First-principles data

| Crystal | Symmetry | Case | Functional | Remark | Result |
|---|---|---|---|---|---|
| Sc-Ti-Ga compound ScTi₄Ga₅ | No. 123 | - | PET-OMat-S (machine-learned potential) | - | volume 16.3 Å³/atom |
| B2CO | I-42d | - | mBEEF | - | formation energy -0.97 eV/atom |
| Zr-Cu-Al compound ZrCuAl | No. 189 | - | r2SCAN | - | bulk modulus 133 GPa |
| Zr₂HfS₄Se₂ | No. 8 | - | HSE06+D3(BJ) | - | calculated smallest direct gap 1.689 eV |
| strontium rhodium oxide (SrRhO₃) | No. 74 | - | BLYP | - | density of states within about 0.2 eV of the Fermi level 0.663 states/eV per atom; spin polarisation near the Fermi level -47.57 %; largest spin moment on one atom 0.538 μB |
| vacancy-ordered double perovskite caesium hexachloroplatinate | No. 225 | +0.8% uniaxial strain along [110] | HSE06 | doubtful | hole mass (harmonic mean over directions) 3.731 m_e |
| cadmium tin selenide (Cd₄SnSe₅) | No. 139 | +1.5% uniaxial strain along [110] | BEEF-vdW | - | density of states within about 0.2 eV of the Fermi level 0.152 states/eV per atom; energy relative to the unstrained cell 1.008 meV/atom; uniaxial stress, positive in tension 1.008 GPa |
| ordered Mg₀.₆Hg₀.₄Se | No. 119 | - | HSEsol | - | calculated band gap 1.32 eV |